Within r2SCAN+rVV10, CTeTi3 (Cmcm, orthorhombic) is found to have a volume per atom of 15.2 Å³/atom. Ca2O5Pd2 (Pnma, orthorhombic) was studied in r²SCAN, where its volume per atom equals 12.8 Å³/atom. Within r²SCAN, CrRh2Ru2 (Cmcm, orthorhombic) is found to have a bulk modulus B of 252 GPa. N5NbNiTi2 (C2/m, monoclinic) was studied in HSE06, where its formation energy from the elements equals -1.08 eV atom⁻¹. Mn3Pd (P-4m2, tetragonal) was studied in r²SCAN, where its density ρ equals 7.61 g/cm^3, its cohesive energy Ec equals 3.71 eV atom⁻¹ and its DOS(EF) equals 0.584 per eV per atom. CaIr5 (P6/mmm, hexagonal) was studied in r²SCAN, where its formation energy from the elements equals -0.06 eV atom⁻¹. The (001) surface of V4MnFe3 (P-4m2) was studied in r²SCAN, where its surface formation energy equals 2.64 J m⁻². Within r²SCAN, Ge5Mn3Zn2 (Amm2, orthorhombic) is found to have a maximum local moment m_max of 3.86 μ_B, a magnetisation μ0M of 0.00 T, an absolute spin polarisation at the Fermi level of 2 % and an energetic preference for ferromagnetism over the lowest-lying alternative ordering of -70 meV per magnetic atom. Within r2SCAN+rVV10, GeMoSe5 (P-1, triclinic) is found to have a density ρ of 5.08 g/cm^3, an energy above the convex hull of competing phases of 20 meV/atom and a cohesive energy Ec of 3.80 eV atom⁻¹. FeNiSi (F-43m) was studied in r²SCAN, where its modulus of rigidity (G) equals 68 GPa and its E-modulus equals 178 GPa. La2NbO4 (P4/mmm, tetragonal) was studied in r²SCAN, where its volume per atom equals 15.7 Å³/atom. Within r2SCAN+rVV10, LaAgMgSe3 (Amm2) is found to have a volume per atom of 24.6 Å³/atom. Within r2SCAN+rVV10, AlO7TaW (P-1, triclinic) is found to have a density ρ of 6.72 g/cm^3, an energy above the convex hull of competing phases of 110 meV/atom and a cohesive energy Ec of 6.82 eV atom⁻¹. Within r²SCAN, Ti2Co2NiCuIn2 (P-4m2) is found to have a modulus of rigidity (G) of 71 GPa and an E-modulus of 184 GPa. Within r2SCAN+rVV10, harmonic, NiAs-type magnesium telluride (P63/mmc, hexagonal) is found to have a lowest zone-centre optical mode frequency calculated with r2SCAN (negative if imaginary) of 95 cm⁻¹, an ω_max(Γ) (r2SCAN, no LO-TO splitting) of 311 cm⁻¹, a minimum r2SCAN phonon frequency at cell-doubling zone-boundary points (negative if imaginary) of 53 cm⁻¹, a phonon ω_min (r2SCAN, negative if imaginary, else 0) of 0 cm⁻¹, a highest frequency in the r²SCAN phonon dispersion of 311 cm⁻¹ and an average phonon frequency (r2SCAN) of 140 cm⁻¹. Ba2GeO3 (P21/c, monoclinic) was studied in r²SCAN, where its volume per atom equals 18.8 Å³/atom.